Computed values

[r2SCAN-D4//ωB97X-D3(BJ)] gaseous SF3Cl, name: chlorotrifluorosulfur (remark: not checked against measurements): vertical ionization energy = 11.75 eV, adiabatic ionization energy (the cation is in loosely held pieces) = 10.50 eV, vertical electron affinity = 0.55 eV, anion vertical detachment energy = 4.08 eV
[r2SCAN-D4//ωB97X-D3(BJ)] gaseous MgCl(NH2), name: amidochloromagnesium (remark: not checked against measurements): vertical ionization energy = 8.99 eV, adiabatic ionization energy = 8.79 eV, vertical electron affinity = 0.25 eV, adiabatic electron affinity = 0.73 eV, anion vertical detachment energy = 1.40 eV
[CCSD(T)//ωB97X-D3(BJ)] gaseous GeHEt2, name: diethylhydridogermanium (remark: not checked against measurements): vertical ionization energy = 7.47 eV, adiabatic ionization energy = 6.60 eV, vertical electron affinity = 0.72 eV, adiabatic electron affinity = 1.37 eV, anion vertical detachment energy = 1.87 eV
[PBE0-D3(BJ)//ωB97X-D3(BJ)] gaseous CClBrI2, name: bromochlorodiiodomethane: vertical ionization energy = 9.05 eV
[B2GP-PLYP-D3(BJ)//ωB97X-D3(BJ)] gaseous SnH3(tBu), name: (tert-butyl)trihydridotin (remark: not checked against measurements): vertical ionization energy = 9.18 eV, adiabatic ionization energy = 8.22 eV
[ωB97M-V//ωB97X-D3(BJ)] gaseous Mo(NtBu)2(NH2), name: amidobis(tert-butylimido)molybdenum (remark: not checked against measurements): vertical ionization energy = 7.14 eV, adiabatic ionization energy = 6.72 eV, vertical electron affinity = 0.98 eV, adiabatic electron affinity = 1.23 eV, anion vertical detachment energy = 1.22 eV
[ωB97M-V//ωB97X-D3(BJ)] gaseous AlMe(NH2), name: amido(methyl)aluminium (remark: not checked against measurements): vertical ionization energy = 7.14 eV, adiabatic ionization energy = 6.24 eV, vertical electron affinity = 0.68 eV, adiabatic electron affinity = 0.99 eV, anion vertical detachment energy = 1.21 eV
[r2SCAN-D4//ωB97X-D3(BJ)] gaseous CF3CH=CF2, name: 1,1,3,3,3-pentafluoropropene (remark: this method's mean absolute error is over its lab check's limit): vertical ionization energy = 10.85 eV, adiabatic electron affinity = 0.19 eV
[ωB97M-V//ωB97X-D3(BJ)] gaseous Nb(NMe2)5, name: pentakis(dimethylamido)niobium (remark: not checked against measurements): vertical ionization energy = 7.05 eV, adiabatic ionization energy = 6.16 eV, adiabatic electron affinity = 0.55 eV, anion vertical detachment energy = 1.00 eV
[r2SCAN-D4//ωB97X-D3(BJ)] gaseous GeH(NH2), name: amidohydridogermanium (remark: not checked against measurements): vertical ionization energy = 8.96 eV, adiabatic ionization energy = 8.61 eV, adiabatic electron affinity = 0.29 eV, anion vertical detachment energy = 0.53 eV
[B2GP-PLYP-D3(BJ)//ωB97X-D3(BJ)] gaseous Rh(acac)(C4H6), name: (acetylacetonato)(butadiene)rhodium (remark: not checked against measurements): vertical ionization energy = 7.65 eV, adiabatic ionization energy = 7.47 eV, adiabatic electron affinity = 0.10 eV, anion vertical detachment energy = 0.92 eV
[PBE0-D3(BJ)//ωB97X-D3(BJ)] gaseous SiHClBrI, name: bromochloroiodosilane: vertical ionization energy = 9.83 eV, adiabatic ionization energy = 9.60 eV